[LAK ΔSCF on r2SCAN geometries] In-Ga-Zn oxide (amorphous, 1:3:6 metal atomic ratio), O atom (neighbours Zn at 1.86 Å (which has 3 O), Zn at 1.90 Å (4 O), Zn at 1.94 Å (4 O); 2.72 Å from the defect) at an O vacancy holding one H (charge -1; as H on metal; the missing O was bonded to 1 In, 1 Ga and 1 Zn; nearest metals Ga at 2.1 Å, Zn at 2.3 Å, Zn at 3.1 Å, In at 3.4 Å and Zn at 3.5 Å) (remark: not checked against measurements; a learned potential made the glass; it may ionize in a larger cell; metals trap two of the electrons, and in HSE06 such forms are almost never as stable as charge +1; without the cell's charged background, about 0.2 eV higher per unit of positive charge): core-level O 1s binding-energy shift (relative to its element's mean in the defect-free film) = -0.18 eV
[r2SCAN-D4//ωB97X-D3(BJ)] gas-phase bond fission of SbFCl2 yielding SbFCl + Cl (remark: not checked against measurements): bond dissociation energy at 0 K = 3.52 eV
[r2SCAN ΔSCF] 4H-SiC in P63mc, O on C's site next to interstitial O, 4H polytype, charge +2, on the C site with 4 Si at 1.88 to 1.90 Å, atom: O with 3 Si at 1.80 to 1.83 Å and 1 O at 2.24 Å, part of the defect (remark: such values missed their lab check): core-level O 1s binding-energy shift (relative to O on C's site at charge +2) = -0.17 eV, initial-state part of the O 1s shift (relative to O on C's site at charge +2) = -0.76 eV, final-state (screening) part of the O 1s shift (relative to O on C's site at charge +2) = 0.59 eV
[scalar-relativistic PBE0] an isolated pair of neutral I and Hf atoms, lowest electronic state found, classical scattering by the repulsive part of the potential, by centre-of-mass energy (remark: not checked against measurements): momentum-transfer cross section (at 100 eV) = 5.86 Å², momentum-transfer cross section (at 300 eV) = 3.71 Å², momentum-transfer cross section (at 1000 eV) = 2.09 Å², momentum-transfer cross section (at 3000 eV) = 1.17 Å²
[r2SCAN+rVV10] isolated slab of 6 cation layers cleaved from bulk rutile SnO2 (P42/mnm) along the (100) plane, (2×1) surface cell of 30 Å², 2 HF adsorbed per side (remark: not checked against measurements): mean bond length of F bound to 1 cation (at the surface) = 1.96 Å, mean Bader charge of F bound to 1 cation (at the surface) = -0.75 e, mean bond length of O bound to 3 cations (at the surface) = 2.05 Å, mean Bader charge of O bound to 3 cations (at the surface) = -1.30 e, mean bond length of OH bound to 2 cations (at the surface) = 2.08 Å, mean Bader charge of OH bound to 2 cations (at the surface) = -0.60 e
[PBEsol ΔSCF on r2SCAN geometries] zinc-blende indium phosphide in F-43m, Zr_{In} center, charge +1, atom: In with 4 P at 2.55 to 2.60 Å, 4.2 Å from the defect (remark: such values missed their lab check, which had only other elements; one k-point can split like atoms by about 0.3 eV): core-level In 3d binding-energy shift (relative to the perfect crystal) = 0.26 eV
[rev-vdW-DF2] MoOI4 adsorbed on Mo/Si-terminated tetragonal MoSi2(110): longest Mo-I bond length within the adsorbate = 3.03 Å, Mo-O bond length within the adsorbate = 2.17 Å
[scalar-relativistic r2SCAN] an isolated pair of neutral Fe and Cd atoms, lowest electronic state found, relative to the separate atoms (remark: not checked against measurements): interaction energy (1.3 Å apart) = 40.98 eV, interaction energy (1.4 Å apart) = 27.25 eV, interaction energy (1.5 Å apart) = 17.96 eV, interaction energy (1.6 Å apart) = 11.73 eV, interaction energy (1.8 Å apart) = 4.646 eV, interaction energy (2 Å apart) = 1.515 eV
[LAK + Boltzmann transport with a constant mean free path] Bi2Ni3Se2 in C2/m, structure relaxed with r2SCAN, axes chosen so that a > b > c (remark: not checked against measurements): transverse orbital magnetoresistance Δρ/ρ (averaged over three axes, with field times mean free path at 100 T nm) = 1.4 %, transverse orbital magnetoresistance Δρ/ρ (averaged over three axes, with field times mean free path at 1000 T nm) = 41 %, longitudinal orbital magnetoresistance Δρ/ρ (averaged over three axes, with field times mean free path at 100 T nm) = 0.74 %, longitudinal orbital magnetoresistance Δρ/ρ (averaged over three axes, with field times mean free path at 1000 T nm) = 18 %
[r2SCAN+rVV10] Al0.67Sc0.33N with 8.33% cation-site B doping in the layered-hexagonal (h-BN-type) phase, layers held planar, +2% biaxial strain relative to the wurtzite phase's (0001) plane, one Al28Sc16B4N48 SQS cell (remark: not checked against measurements): lattice constant a = 3.310 Å, lattice constant c = 4.496 Å
[r2SCAN+rVV10] non-crystalline SiO2 bearing 4.1 fluorine atoms per nm², etch step (*O)SiF3 + CH3F(g) → *OCH3 + SiF4(g) (CH3F breaking the last Si-O back bond; once the site has reacted with 1 HF), at the silicon atom originally bound to fluorine at 1.56, 1.57 and 1.57 Å and to oxygen at 1.61 Å, with the 1.61 Å bond being cleaved, 1.45 nm² slab model (remark: not checked against measurements; one patch of a glass that a learned potential made; one site of one small amorphous model; the surface is metastable, as it has a lower form): adsorption energy before reaction (negative if bound) = -0.22 eV, reaction energy (from the separated reactants to the separated products) = -0.05 eV, reaction energy (from the separated reactants to the separated products, at the best site found) = -0.27 eV, reaction energy (from the separated reactants to the adsorbed products, before desorption) = -0.46 eV
[harmonic transition-state theory on optB88-vdW//rev-vdW-DF2] the reaction CCCHCHCCHO* → CCCHCHCCO* + H* on Mo(111) (remark: the same calculation in rev-vdW-DF2 missed its lab check on barriers): log10 of the forward rate constant in s⁻¹ (200 °C) = 9.5, log10 of the forward rate constant in s⁻¹ (300 °C) = 10.2, log10 of the forward rate constant in s⁻¹ (400 °C) = 10.6, log10 of the backward rate constant in s⁻¹ (300 °C, per site at unit coverages) = 4.6
[GGA-PBEsol] fcc Cu(111)/F/fcc Cu(111) junction with 12 F atoms per nm², aligned leads with parallel close-packed rows, layers given bottom to top (remark: the same calculation in r2SCAN missed its lab check; an idealized interface): work of separation (at the weakest cut) = 0.69 J/m²
[r2SCAN ΔSCF on r2SCAN+rVV10 geometries] Cl-terminated Si(100)-(2×1) (one Cl per dimer atom), F atom (bonded to Hf; F-Hf 1.96 Å) of intact adsorbed HfF4, coverage 0.85 × 10¹⁴ cm⁻² (remark: not checked against measurements; at best metastable, as a reacted form is lower): core-level F 1s binding-energy shift (relative to F bonded to Hf in gaseous HfF4) = -2.51 eV, initial-state part of the F 1s shift (relative to F bonded to Hf in gaseous HfF4) = -0.21 eV, final-state (screening) part of the F 1s shift (relative to F bonded to Hf in gaseous HfF4) = -2.30 eV
[PBE0-D3(BJ)//ωB97X-D3(BJ)] fragmentation of gaseous Ge(SiCl3)Cl3 into GeCl3 and SiCl3⁻ upon electron capture (remark: not checked against measurements): thermochemical threshold energy at 0 K = 0.03 eV
[r²SCAN] monoclinic hafnium oxide, Ti_{Hf} center, M_tot = 0 μ_B at q = 0, M_tot = 1 μ_B at q = -1 (remark: such energies were too low in their lab check): vertical emission energy if radiative (electron capture at charge 0) = 0.37 eV, vertical photoionization energy (electron release from charge -1) = 2.17 eV
[HSE] GeAsSe in Pnna, Ru_{i} center (remark: a lower state may be missing; less sure for a partly filled d or f shell; a charge may not be stable; this method missed its lab check): transition level above valence band (+2/+1) = 0.71 eV, transition level below conduction band (+2/+1) = 1.60 eV, transition level above valence band (+1/0) = 0.89 eV, transition level below conduction band (+1/0) = 1.42 eV
[PBE0-D3(BJ)//ωB97X-D3(BJ)] the gas-phase abstraction NiCl2 + CH3 → NiCl + CH3Cl (remark: the same calculation in ωB97M-V missed its lab check on activation energies): transition-state enthalpy at 298 K (relative to the separated reactants, doublet path, step 1 of 2) = -35.5 kJ/mol
[r²SCAN] low-density amorphous InGaZnO4 (5.24 g/cm³), O atom (bonded to 1 In, 1 Ga and 1 Zn; 3.54 Å from the defect) at an O vacancy holding one H (charge -1; as H on metal; the missing O was bonded to 2 Ga and 2 Zn; nearest metals Ga at 1.8 Å, Zn at 2.5 Å, Ga at 2.9 Å, In at 3.3 Å and Zn at 3.5 Å) (remark: not checked against measurements; a learned potential made the glass; it may ionize in a larger cell; metals trap two of the electrons, and in HSE06 such forms are almost never as stable as charge +1; includes a lasting rearrangement of the glass; without the cell's charged background, about 0.2 eV higher per unit of positive charge; with the core hole its sign may differ): initial-state O 1s binding-energy shift (relative to its element's mean in the defect-free film) = -0.31 eV, initial-state O 1s binding-energy shift (relative to the same atom without the defect) = -0.02 eV
[transition-state theory on optB88-vdW//r2SCAN+rVV10] clean iridium (111) surface, MoCl5 adsorbed, 1.02 nm² periodic slab model (remark: not checked against measurements): Arrhenius activation energy of molecular desorption (250 °C) = 3.26 eV, log10 of the rate constant of molecular desorption in s⁻¹ (150 °C) = -19.9, log10 of the rate constant of molecular desorption in s⁻¹ (250 °C) = -12.4, log10 of the rate constant of molecular desorption in s⁻¹ (350 °C) = -7.4, log10 of the rate constant of molecular desorption in s⁻¹ (450 °C) = -3.8
[PBE0-D3(BJ)//ωB97X-D3(BJ)] gas-phase DI process e⁻ + Ir(OAc) → Ir + OAc⁺ + 2e⁻ accompanied by isomerization of the fragment ion (remark: not checked against measurements; a ground state's spin is unsure): thermochemical threshold energy at 0 K = 10.80 eV
[r2SCAN+rVV10] Mo single atom on freestanding graphene with a V_6 hole (one C6 ring removed) edged by 6 substitutional O atoms (remark: this method missed its lab check): binding energy (at its deepest site, against the free atom, positive if bound) = 1.99 eV, energy relative to the free atom (at the transition state for passing through) = -0.21 eV, energy relative to bulk Mo (at its deepest site) = 4.00 eV, energy relative to bulk Mo (at the transition state for passing through) = 5.78 eV, energy relative to an adatom on the pristine sheet (at its deepest site) = -1.70 eV, energy relative to an adatom on the pristine sheet (at the transition state for passing through) = 0.08 eV
[transition-state theory on r2SCAN-D4//PBE0-D3(BJ)] gas-phase reaction Ni(acac)2 + HF → NiF(acac) + Hacac, acac: acetylacetonato (remark: not checked against measurements; the saddle lies below the separated products; a ground state's spin is unsure; the program warned about an electronic state; the products need a change of spin; the barrier from the reactants' complex may be much higher): log10 of the rate per molecule in s⁻¹ under 100 Pa of the co-reactant (200 °C) = -1.1, log10 of the rate per molecule in s⁻¹ under 100 Pa of the co-reactant (300 °C) = -0.3, log10 of the rate per molecule in s⁻¹ under 100 Pa of the co-reactant (400 °C) = 0.2
[GGA-PBEsol] Pca2₁ HfO2 with 6.25% Bi on cation sites, compensated by vacancies on 1.56% of O sites, fully relaxed (zero stress), one Hf30Bi2O63 SQS realization, single ferroelectric domain, Voigt axes 1 ∥ long lattice vector and 3 ∥ P counted from fluorite (remark: not checked against measurements): piezoelectric constant e33 = -1.28 C/m², piezoelectric constant e31 = -1.69 C/m², piezoelectric constant e32 = -1.47 C/m², piezoelectric constant e15 = -0.29 C/m², piezoelectric constant e24 = 0.62 C/m²